DFT results

CaRh2GaGe (space group I4mm) by optB86b-vdW → density of states within about 0.2 eV of the Fermi energy 0.419 states/eV per atom
MgZrCuAg (space group F-43m), on the lattice of MgZrAuAg by r2SCAN+SOC → density of states within about 0.2 eV of the Fermi energy 0.494 states/eV per atom, ⟨v$_F$⟩ 4.822 10⁵ m/s
hexagonal AgZr$_6$Sn (space group P$\bar{6}$m2, No. 187) by HSE06 hybrid DFT → density of states within about 0.2 eV of the Fermi energy 0.786 states/eV per atom
tetragonal ZrTi$_2$Ru (space group P4mm, No. 99) by r2SCAN+SOC → density of states within about 0.2 eV of the Fermi energy 1.200 states/eV per atom, ⟨v$_F$⟩ 2.820 10⁵ m/s
tetragonal niobium tetrafluoride (NbF$_4$) (space group I4/mmm, No. 139), +2% strain along [100], no Poisson relaxation by vdW-DF2 → density of states within about 0.2 eV of the Fermi energy 0.502 states/eV per atom, strain-induced change in total energy 3.362 meV/atom, tension-positive uniaxial stress 4.602 GPa
orthorhombic Mg$_5$Pt$_3$ (space group Cmmm, No. 65) by HISS (remark: doubtful: it relaxed to a cell whose proportions differ from the given one's by over 8%) → density of states within about 0.2 eV of the Fermi energy 0.230 states/eV per atom
Zr3HfCN3 (space group I4mm) by vdW-DF → density of states within about 0.2 eV of the Fermi energy 0.276 states/eV per atom
In3PSb2 (space group P3m1) by rev-vdW-DF2 → density of states within about 0.2 eV of the Fermi energy 0.067 states/eV per atom
trigonal Pt$_2$Al$_3$ (space group P$\bar{3}$m1, No. 164) by DFT-LDA → density of states within about 0.2 eV of the Fermi energy 0.174 states/eV per atom
tetragonal Sc$_2$SbSe (space group P4/mmm, No. 123) by DFT (PBEsol) → density of states within about 0.2 eV of the Fermi energy 0.448 states/eV per atom, ⟨v$_F$⟩ 5.526 10⁵ m/s, polycrystalline shear modulus in the Voigt-Reuss-Hill approximation 45.13 GPa, isotropic Young's modulus in the Voigt–Reuss–Hill (VRH) scheme 113.7 GPa, stiffness matrix element C11 132.2 GPa, stiffness matrix element C12 78.07 GPa
monoclinic Al$_5$N$_2$PSbAs (space group Cm, No. 8) by DFT (PBEsol) (remark: doubtful: the cells may differ in a second way, such as a distortion that only some of them made, so their differences needn't come from the stated change) → density of states within about 0.2 eV of the Fermi energy 0.164 states/eV per atom
tetragonal CaCdLaAg (space group P4mm, No. 99) by r2SCAN+SOC → density of states within about 0.2 eV of the Fermi energy 0.759 states/eV per atom, ⟨v$_F$⟩ 3.704 10⁵ m/s
CrB-type nickel monoboride by DFT (PBEsol) → density of states within about 0.2 eV of the Fermi energy 0.285 states/eV per atom, ⟨v$_F$⟩ 4.780 10⁵ m/s, Drude plasma energy ħω_p averaged over directions 4.960 eV, orientationally averaged ρλ figure of merit 10.80 10⁻¹⁶ Ω m²
cubic Hf$_2$MoPt (space group Fm$\bar{3}$m, No. 225) by DFT-LDA → density of states within about 0.2 eV of the Fermi energy 0.358 states/eV per atom, ⟨v$_F$⟩ 4.427 10⁵ m/s
trigonal Ge$_2$O (space group P$\bar{3}$m1, No. 164) by r2SCAN meta-GGA → density of states within about 0.2 eV of the Fermi energy 0.319 states/eV per atom, ⟨v$_F$⟩ 10.35 10⁵ m/s
Ag2NiAl3 (space group P4/mmm), on the lattice of Rh2NiAl3 by HSE12s → density of states within about 0.2 eV of the Fermi energy 0.134 states/eV per atom
SrAgGa3 (space group I4mm) by r2SCAN meta-GGA → density of states within about 0.2 eV of the Fermi energy 0.324 states/eV per atom, Drude plasma energy ħω_p averaged over directions 6.078 eV, free-carrier plasma energy in the ab plane 6.356 eV, unscreened plasma frequency along c 5.481 eV, orientationally averaged ρλ figure of merit 12.89 10⁻¹⁶ Ω m², in-plane ρλ product 11.67 10⁻¹⁶ Ω m²
V2MoCr (space group F-43m), -1.5% biaxial strain in the (001) plane by HSE12s → density of states within about 0.2 eV of the Fermi energy 0.722 states/eV per atom, ⟨v$_F$⟩ 5.740 10⁵ m/s, strain-induced change in total energy 5.633 meV/atom, average in-plane normal stress (+ tensile, − compressive) -5.883 GPa
monoclinic Hg$_2$Al (space group P2$_1$/m, No. 11) by HISS → density of states within about 0.2 eV of the Fermi energy 0.299 states/eV per atom
HfZrAl4 (space group F-43m) by r2SCAN meta-GGA → density of states within about 0.2 eV of the Fermi energy 0.320 states/eV per atom, Drude plasma energy ħω_p averaged over directions 1.579 eV, orientationally averaged ρλ figure of merit 70.26 10⁻¹⁶ Ω m²
tetragonal VPd$_7$ (space group I4/mmm, No. 139), +2% strain along [110], no Poisson relaxation by DFT (PBEsol) → density of states within about 0.2 eV of the Fermi energy 1.033 states/eV per atom, strain-induced change in total energy 5.700 meV/atom, tension-positive uniaxial stress 6.169 GPa
tetragonal Ni$_5$BiTe$_2$ (space group I4/mmm, No. 139) by rVV10 → density of states within about 0.2 eV of the Fermi energy 0.814 states/eV per atom, polycrystalline shear modulus in the Voigt-Reuss-Hill approximation 19.98 GPa, isotropic Young's modulus in the Voigt–Reuss–Hill (VRH) scheme 52.59 GPa, stiffness matrix element C11 91.85 GPa, stiffness matrix element C12 19.94 GPa, stiffness matrix element C13 35.68 GPa
Ni3S (space group Cmcm) by vdW-DF-cx → density of states within about 0.2 eV of the Fermi energy 0.921 states/eV per atom
tetragonal La$_2$N (space group P4/mmm, No. 123) by WC → density of states within about 0.2 eV of the Fermi energy 0.771 states/eV per atom, ⟨v$_F$⟩ 4.653 10⁵ m/s